First-principles data

LDA gives tetragonal Hf$_{0.5}$Zr$_{0.5}$O$_2$ in P42/nmc with Ge at 3.12% of the cation sites and uncompensated O vacancies at 1.56% of the O sites (stress-free, one quasi-random Zr16Hf15GeO63 cell) (remark: the same calculation in r2SCAN+rVV10 missed its lab check; the tetragonal cell is distorted, and is tetragonal only on average) a total energy difference with respect to the polar Pca2_1 polymorph of 18.7 meV per formula unit.

r2SCAN+rVV10 predicts that antipolar orthorhombic Pbca HfO$_2$ with 6.25% uncompensated O vacancies on the O sites (stress-free, Hf32O60 cell) (remark: not checked against measurements) has a total energy difference with respect to the polar Pca2_1 polymorph of -18.9 meV per formula unit.

r2SCAN+rVV10 gives Hf$_{0.5}$Zr$_{0.5}$O$_2$ in the tetragonal P42/nmc phase (stress-free, one quasi-random Hf16Zr16O64 cell) (remark: this method missed its lab check) a total energy difference with respect to the polar Pca2_1 polymorph of 53.9 meV per formula unit.

r2SCAN+rVV10 predicts that monoclinic P21/c Hf$_{0.5}$Zr$_{0.5}$O$_2$ with 18.8% cation-site Y doping and 4.69% of O sites vacant for charge compensation (stress-free, one quasi-random Hf13Zr13Y6O61 cell) (remark: not checked against measurements; the polar phase is strongly distorted; a more distorted form of the stress-free polar phase is lower) has a total energy difference with respect to the polar Pca2_1 polymorph of -9.5 meV per formula unit.

PBEsol gives monoclinic P21/c Hf$_{0.5}$Zr$_{0.5}$O$_2$ with 18.8% cation-site Lu doping and 4.69% of O sites vacant for charge compensation (stress-free, one quasi-random Hf13Zr13Lu6O61 cell) (remark: not checked against measurements; the polar phase is strongly distorted; the monoclinic phase is strongly distorted) a total energy difference with respect to the polar Pca2_1 polymorph of -29.9 meV per formula unit.

PBEsol gives La/Mo co-substituted HfO$_2$ (monoclinic, P21/c) with cation fractions of 12.5% and 6.25%, respectively (stress-free, one quasi-random Hf26La4Mo2O64 cell) (remark: not checked against measurements; the monoclinic phase is strongly distorted) a total energy difference with respect to the polar Pca2_1 polymorph of -29.1 meV per formula unit.

HSE06 on r2SCAN+rVV10 geometries gives monoclinic (P21/c) Hf0.5Zr0.5O2 with Gd on 6.25% of the cation sites, Ga on 6.25% of the cation sites and compensating vacancies on 3.12% of the O sites (stress-free, one quasi-random Hf14Zr14Gd2Ga2O62 cell) (remark: not checked against measurements) a total energy difference with respect to the polar Pca2_1 polymorph of -46.8 meV per formula unit.

PBEsol predicts that tin-doped tetragonal-phase HfO$_2$ (P42/nmc), doping level 3.12% of cation sites (stress-free, one quasi-random Hf31SnO64 cell) (remark: the same calculation in r2SCAN+rVV10 missed its lab check) has a total energy difference with respect to the polar Pca2_1 polymorph of 72.1 meV per formula unit.

PBEsol predicts that Al-doped antipolar o-Hf$_{0.5}$Zr$_{0.5}$O$_2$ (Pbca), Al on 6.25% of cation sites, 1.56% compensating and 3.12% uncompensated V_O as fractions of O sites (stress-free, one quasi-random Hf15Zr15Al2O61 cell) (remark: not checked against measurements) has a total energy difference with respect to the polar Pca2_1 polymorph of 1.7 meV per formula unit.

LDA predicts that HfO$_2$ + 6.25 at.% Mn (cation basis), orthorhombic Pbca, antipolar, with 3.12% of O sites empty to balance the dopant charge (stress-free, one quasi-random Hf30Mn2O62 cell) (remark: not checked against measurements) has a total energy difference with respect to the polar Pca2_1 polymorph of -16.1 meV per formula unit.

HSE06 on r2SCAN+rVV10 geometries gives monoclinic (P21/c) ZrO2 with Y on 12.5% of the cation sites and Mo on 6.25% of the cation sites (stress-free, one quasi-random Zr26Y4Mo2O64 cell) (remark: not checked against measurements) a total energy difference with respect to the polar Pca2_1 polymorph of -40.0 meV per formula unit.

LDA gives La/Nb co-substituted ZrO$_2$ (monoclinic, P21/c) with cation fractions of 6.25% and 6.25%, respectively (stress-free, one quasi-random Zr28La2Nb2O64 cell) (remark: not checked against measurements) a total energy difference with respect to the polar Pca2_1 polymorph of -19.7 meV per formula unit.